Simulation summary

ScTi2B4C (R-3m), (01-18) surface
functional: r²SCAN
WF: 4.11 eV

cubic CaAuSn (F-43m, no. 216), (110) surface plane
functional: r²SCAN
WF: 3.45 eV